Simulation summary

compound  system  theory  remark  result
added fluorine atom in amorphous W$_2$C  avg. over cells, w/o ZPE  RPBE on rescaled r2SCAN geometries  not checked against measurements; the search's rougher settings may have chosen the wrong site or path; the chain of hops may not join up in DFT; an unconverged hop may be higher; for H in metallic glasses such barriers are mostly above the measured ones; a learned potential made the glass  permeability activation energy E$_Φ$ per atom referenced to F$_2$(g) 1.26 eV
WS$_2$ (tungsten disulfide)  struck S lattice atom, 2H polytype, 3 W bonds, 150-atom cell, 0 K, lattice relaxed with r2SCAN+rVV10, recoil direction [-0.11 -0.89 1 -0.55], 104° from a bond, straight path passing 1.1 Å from the S atom 4.7 Å ahead, single trajectory, initial kinetic energy 15.7 eV  r2SCAN molecular dynamics  -  PKA kinetic energy at t = 442.03 fs 0.95 eV
antipolar orthorhombic (Pbca) Hf0.5Zr0.5O2 with Ba on 6.25% of the cation sites and compensating vacancies on 3.12% of the O sites  clamped to the polar phase's (001) plane at +2% biaxial strain, in its own lowest orientation, one quasi-random Hf15Zr15Ba2O62 cell  HSE06 on r2SCAN+rVV10 geometries  not checked against measurements  energy above the polar Pca2_1 film -27.7 meV per formula unit
monoclinic (P21/c) Hf0.5Zr0.5O2 with Mg on 3.12% of the cation sites, compensating vacancies on 1.56% of the O sites and uncompensated vacancies on 1.56% of the O sites  stress-free, one quasi-random Zr16Hf15MgO62 cell  r2SCAN+rVV10  not checked against measurements  energy referenced to the polar Pca21 structure -30.9 meV per formula unit